An interstitial In atom in monoclinic O<sub>2</sub>Zr (P2<sub>1</sub>/c, #14) (at the energy minimum of the migration path) was studied in DFT-PBEsol (remark: a rival form or path lies close; not checked against measurements), where its relaxation volume in charge state +1 with the Fermi level at the valence band maximum equals 17.1 Å^3 and its Ω<sub>rel</sub> for q = +1 with E<sub>F</sub> at the conduction-band minimum equals 18.1 Å^3.

Within hybrid DFT (HSE06), Si on the B site in cubic AsB (minimum-energy configuration at every charge state) (remark: not checked against measurements) is found to have a relaxation volume in charge state +1 with the Fermi level at the valence band maximum of 14.0 Å^3, an Ω<sub>rel</sub> for q = +1 with E<sub>F</sub> at the conduction-band minimum of 12.9 Å^3, a dE_f/dε_∥ ((001) biaxial strain, tension positive, charge state +1, E<sub>F</sub> = E<sub>VBM</sub>) of -193 meV/% and a strain derivative of the defect formation energy under uniaxial tension along [110], charge state +1, Fermi level at the VBM of -95 meV/%.

Within DFT-PBEsol, Re on the Ru site in CsCl-type AlRu (remark: not checked against measurements) is found to have a relaxation volume of 1.8 Å^3, a strain derivative of the formation energy under tensile biaxial strain in the (001) plane of -26 meV/% and a dE_f/dε (uniaxial stress ∥ [100], tensile ε > 0) of -9 meV/%.

Within DD-r2SCAN, F on the N site paired with As on the N site in GaN (minimum-energy configuration at every charge state) (remark: not checked against measurements) is found to have a relaxation volume of the defect with charge 0 of 22.0 Å^3, a dE_f/dε for biaxial strain in the (001) plane, tension positive, q = 0 of -356 meV/%, a strain derivative of the defect formation energy for uniaxial stress along [100] (tensile strain positive), charge state 0, minimum over defect orientations of -195 meV/% and a dE_f/dε for uniaxial stress ∥ [100] (ε > 0 in tension, q = 0, max. over orientations) of -9 meV/%.

Within DD-r2SCAN, Nb on Ga's site in beta-Ga2O3 (C2/m) (in its lowest form at each charge) (remark: not checked against measurements) is found to have a relaxation volume in charge state +1 with the Fermi level at the valence band maximum of 6.4 Å^3 and an Ω<sub>rel</sub> for q = +1 with E<sub>F</sub> at the conduction-band minimum of 13.6 Å^3.

Within DD-r2SCAN, an oxygen–aluminum divacancy in corundum (Al<sub>2</sub>O<sub>3</sub>) (minimum-energy configuration at every charge state) (remark: not checked against measurements) is found to have a relaxation volume in charge state +1 with the Fermi level at the valence band maximum of 4.5 Å^3 and an Ω<sub>rel</sub> for q = +1 with E<sub>F</sub> at the conduction-band minimum of 12.6 Å^3.

An interstitial Mo atom in 4H-CSi (minimum-energy configuration at every charge state) was studied in DD-r2SCAN (remark: the spin is unsure; not checked against measurements), where its relaxation volume in charge state +2 with the Fermi level at the valence band maximum equals 14.7 Å^3, its Ω<sub>rel</sub> for q = +2 with E<sub>F</sub> at the conduction-band minimum equals 15.7 Å^3, its dE_f/dε_∥ ((001) biaxial strain, tension positive, charge state +2, E<sub>F</sub> = E<sub>VBM</sub>) equals -539 meV/%, its strain derivative of the defect formation energy for uniaxial stress along [100] (tensile strain positive), charge state +2, E<sub>F</sub> at the VBM, minimum over defect orientations equals -243 meV/% and its upper limit over orientations of the formation energy vs. tensile strain slope, uniaxial stress along [100], charge +2, Fermi energy at the valence band edge equals -201 meV/%.

A native N interstitial paired with B on the Al site in AlN (minimum-energy configuration at every charge state) was studied in DD-r2SCAN (remark: not checked against measurements), where its relaxation volume in charge state -1 with the Fermi level at the valence band maximum equals 0.6 Å^3, its Ω<sub>rel</sub> for q = -1 with E<sub>F</sub> at the conduction-band minimum equals -6.4 Å^3, its dE_f/dε_∥ ((001) biaxial strain, tension positive, charge state -1, E<sub>F</sub> = E<sub>VBM</sub>) equals -142 meV/%, its strain derivative of the defect formation energy for uniaxial stress along [100] (tensile strain positive), charge state -1, E<sub>F</sub> at the VBM, minimum over defect orientations equals -98 meV/% and its upper limit over orientations of the formation energy vs. tensile strain slope, uniaxial stress along [100], charge -1, Fermi energy at the valence band edge equals 44 meV/%.

Within DFT (r2SCAN), H bound to the Ni vacancy in AlNi<sub>3</sub> (Pm-3m, #221) (H adjacent to 5 Ni) (remark: run without spin, though r2SCAN would give the crystal moments; rough, from a coarse k-mesh) is found to have a relaxation volume of -1.2 Å^3.

Substitutional B in Si (minimum-energy configuration at every charge state) was studied in DFT (r2SCAN), where its relaxation volume in charge state -1 with the Fermi level at the valence band maximum equals -18.2 Å^3, its Ω<sub>rel</sub> for q = -1 with E<sub>F</sub> at the conduction-band minimum equals -15.3 Å^3, its dE_f/dε_∥ ((001) biaxial strain, tension positive, charge state -1, E<sub>F</sub> = E<sub>VBM</sub>) equals 139 meV/% and its strain derivative of the defect formation energy under uniaxial tension along [110], charge state -1, Fermi level at the VBM equals 65 meV/%.

An interstitial F atom paired with a Ge vacancy defect in zinc-blende GeSi (alloy with ordered site occupancies, energetically preferred defect structure taken separately for each charge) was studied in DFT (r2SCAN) (remark: not checked against measurements), where its relaxation volume in charge state -2 with the Fermi level at the valence band maximum equals -2.7 Å^3, its Ω<sub>rel</sub> for q = -2 with E<sub>F</sub> at the conduction-band minimum equals 2.9 Å^3, its lower bound over defect orientations of the formation energy change per unit tensile biaxial strain in the (001) plane, charge -2, Fermi level at VBM equals 11 meV/%, its maximum dE_f/dε over defect orientations for biaxial tensile strain in the (001) plane, q = -2, E<sub>F</sub> at the VBM equals 22 meV/%, its strain derivative of the defect formation energy for uniaxial stress along [110] (tensile strain positive), charge state -2, E<sub>F</sub> at the VBM, minimum over defect orientations equals -31 meV/% and its upper limit over orientations of the formation energy vs. tensile strain slope, uniaxial stress along [110], charge -2, Fermi energy at the valence band edge equals 53 meV/%.

Interstitial C in alpha-quartz GeO2 (P3121) (in the lowest form on its migration path) was studied in hybrid DFT (HSE06) (remark: a rival form or path lies close; not checked against measurements), where its relaxation volume of the defect with charge 0 equals 18.5 Å^3.

Ru on the Al site in B2 AlNi was studied in RPBE (remark: not checked against measurements), where its relaxation volume equals 1.5 Å^3, its strain derivative of the formation energy under tensile biaxial strain in the (001) plane equals -10 meV/% and its dE_f/dε (uniaxial stress ∥ [100], tensile ε > 0) equals -3 meV/%.

O trapped at a vacancy of Al in CoAl (Pm-3m) (O next to 1 Co and 4 Al, one Co atom moved from its own site to a site of Al) was studied in DFT (r2SCAN) (remark: run without spin, though r2SCAN would give the crystal moments; rough, from a coarse k-mesh), where its relaxation volume equals -0.5 Å^3.

An Al vacancy defect in Al<sub>3</sub>V (I4/mmm, #139) (Al on 4d in the ideal crystal, tetragonal D0_22 polymorph) was studied in DFT (r2SCAN) (remark: its electronic state is unsure), where its defect relaxation volume (256-site supercell) equals -4.2 Å^3 and its vacancy-to-nearest-Al distance equals 2.45 Å.

Within hybrid DFT (HSE06), an interstitial Li atom in OZn (minimum-energy configuration at every charge state) (remark: not checked against measurements) is found to have a relaxation volume in charge state +1 with the Fermi level at the valence band maximum of 6.1 Å^3, an Ω<sub>rel</sub> for q = +1 with E<sub>F</sub> at the conduction-band minimum of 8.7 Å^3, a dE_f/dε_∥ ((001) biaxial strain, tension positive, charge state +1, E<sub>F</sub> = E<sub>VBM</sub>) of -70 meV/% and a strain derivative of the defect formation energy under uniaxial tension along [100], charge state +1, Fermi level at the VBM of -20 meV/%.

Within DFT (r2SCAN), the Al vacancy at the top of the slip by 1/6[11-2] on (111) in Al (Fm-3m) is found to have a relaxation volume far from the fault of -3.7 Å^3.

As on In's site in zinc-blende InP (F-43m) (in its lowest form at each charge) was studied in hybrid DFT (HSE06), where its relaxation volume of the defect with charge 0 equals 0.5 Å^3, its dE_f/dε for biaxial strain in the (001) plane, tension positive, q = 0 equals -2 meV/% and its strain coefficient of the formation energy for uniaxial stress along [110], tension positive, charge state q = 0 equals -1 meV/%.

Within DFT (r2SCAN), an interstitial N atom in Al<sub>2</sub>Au (Fm-3m, #225) (another low-lying interstitial site, nitrogen adjacent to 3 aluminum and 1 gold atoms, 1.51 Å from the nearest aluminum position in the perfect crystal) (remark: rough, from a coarse k-mesh) is found to have a relaxation volume of 9.6 Å^3.

Within DFT (r2SCAN), interstitial H in Ru (P63/mmc) (most stable site, H next to 6 Ru) (remark: rough, from a coarse k-mesh) is found to have a relaxation volume of 2.2 Å^3.

O on the As site paired with O on the As site in AsGa (minimum-energy configuration at every charge state) was studied in DD-r2SCAN, where its relaxation volume in charge state +2 with the Fermi level at the valence band maximum equals -23.5 Å^3, its Ω<sub>rel</sub> for q = +2 with E<sub>F</sub> at the conduction-band minimum equals 12.8 Å^3, its lower bound over defect orientations of the formation energy change per unit tensile biaxial strain in the (001) plane, charge +2, Fermi level at VBM equals 110 meV/%, its maximum dE_f/dε over defect orientations for biaxial tensile strain in the (001) plane, q = +2, E<sub>F</sub> at the VBM equals 134 meV/%, its strain derivative of the defect formation energy for uniaxial stress along [110] (tensile strain positive), charge state +2, E<sub>F</sub> at the VBM, minimum over defect orientations equals -30 meV/% and its upper limit over orientations of the formation energy vs. tensile strain slope, uniaxial stress along [110], charge +2, Fermi energy at the valence band edge equals 138 meV/%.

Within DD-r2SCAN, an O vacancy defect in cassiterite (O<sub>2</sub>Sn) (minimum-energy configuration at every charge state) (remark: not checked against measurements) is found to have a relaxation volume of the defect with charge 0 of -0.5 Å^3, a dE_f/dε for biaxial strain in the (001) plane, tension positive, q = 0 of 0 meV/% and a strain coefficient of the formation energy for uniaxial stress along [100], tension positive, charge state q = 0 of 0 meV/%.

Substitutional B in Ge (minimum-energy configuration at every charge state) was studied in DFT (r2SCAN), where its relaxation volume in charge state -1 with the Fermi level at the valence band maximum equals -22.5 Å^3, its Ω<sub>rel</sub> for q = -1 with E<sub>F</sub> at the conduction-band minimum equals -30.0 Å^3, its dE_f/dε_∥ ((001) biaxial strain, tension positive, charge state -1, E<sub>F</sub> = E<sub>VBM</sub>) equals 131 meV/% and its strain derivative of the defect formation energy under uniaxial tension along [110], charge state -1, Fermi level at the VBM equals 64 meV/%.

Substitutional Ir in Ta (Im-3m, #229) was studied in DFT (r2SCAN), where its defect relaxation volume (216-site supercell) equals -5.8 Å^3, its shortest defect–Ta distance equals 2.82 Å and its Bader charge of the Ir defect atom equals -1.98 e.

An interstitial Ir atom in monoclinic HfO<sub>2</sub> (minimum-energy configuration at every charge state) was studied in DD-r2SCAN (remark: not checked against measurements), where its relaxation volume in charge state -1 with the Fermi level at the valence band maximum equals 11.4 Å^3, its Ω<sub>rel</sub> for q = -1 with E<sub>F</sub> at the conduction-band minimum equals 10.2 Å^3, its dE_f/dε_∥ ((001) biaxial strain, tension positive, charge state -1, E<sub>F</sub> = E<sub>VBM</sub>) equals -234 meV/% and its strain derivative of the defect formation energy under uniaxial tension along [100], charge state -1, Fermi level at the VBM equals -82 meV/%.

Within hybrid DFT (HSE06), C on B's site in BN (F-43m) (in its lowest form at each charge) (remark: not checked against measurements) is found to have a relaxation volume in charge state -1 with the Fermi level at the valence band maximum of 3.4 Å^3, an Ω<sub>rel</sub> for q = -1 with E<sub>F</sub> at the conduction-band minimum of 2.9 Å^3, a lower bound over defect orientations of the formation energy change per unit tensile biaxial strain in the (001) plane, charge -1, Fermi level at VBM of -165 meV/%, a maximum dE_f/dε over defect orientations for biaxial tensile strain in the (001) plane, q = -1, E<sub>F</sub> at the VBM of -75 meV/%, a strain derivative of the defect formation energy for uniaxial stress along [110] (tensile strain positive), charge state -1, E<sub>F</sub> at the VBM, minimum over defect orientations of -131 meV/% and an upper limit over orientations of the formation energy vs. tensile strain slope, uniaxial stress along [110], charge -1, Fermi energy at the valence band edge of 33 meV/%.

Cl on the N site in NTi was studied in RPBE (remark: not checked against measurements), where its relaxation volume equals 12.9 Å^3, its strain derivative of the formation energy under tensile biaxial strain in the (001) plane equals -325 meV/% and its dE_f/dε (uniaxial stress ∥ [100], tensile ε > 0) equals -132 meV/%.

An O vacancy defect in HfO<sub>4</sub>Zr (Pc, #7) (alloy with ordered site occupancies, energetically preferred defect structure taken separately for each charge) was studied in DFT (r2SCAN) (remark: not checked against measurements), where its relaxation volume in charge state +1 with the Fermi level at the valence band maximum equals -1.0 Å^3 and its Ω<sub>rel</sub> for q = +1 with E<sub>F</sub> at the conduction-band minimum equals 1.1 Å^3.

Interstitial N in Rh (Fm-3m) (in the lowest form on its migration path) was studied in DFT (r2SCAN) (remark: the same calculation in PBEsol missed its lab check), where its relaxation volume equals 8.5 Å^3.

Zn on Ag's site in Ag (Fm-3m) was studied in DFT (r2SCAN), where its defect relaxation volume (216-site supercell) equals -3.3 Å^3, its shortest defect–Ag distance equals 2.87 Å and its Bader charge of the Zn defect atom equals 0.32 e.

P on the Si site paired with B on the Si site in alpha-quartz O<sub>2</sub>Si (minimum-energy configuration at every charge state) was studied in HSEsol (remark: not checked against measurements), where its relaxation volume of the defect with charge 0 equals -16.6 Å^3, its dE_f/dε for biaxial strain in the (001) plane, tension positive, q = 0 equals 62 meV/%, its strain derivative of the defect formation energy for uniaxial stress along [100] (tensile strain positive), charge state 0, minimum over defect orientations equals 22 meV/% and its dE_f/dε for uniaxial stress ∥ [100] (ε > 0 in tension, q = 0, max. over orientations) equals 35 meV/%.

Within DFT (r2SCAN), substitutional Cu in Ir (remark: the same calculation in PBEsol missed its lab check) is found to have a relaxation volume of -1.9 Å^3, a strain derivative of the formation energy under tensile biaxial strain in the (111) plane of 66 meV/% and a dE_f/dε (uniaxial stress ∥ [100], tensile ε > 0) of 19 meV/%.